Calculations on monoclinic V2TaN (space group No. 12) with DFT (PBEsol) yield a smallest interatomic separation of 1.937 Å.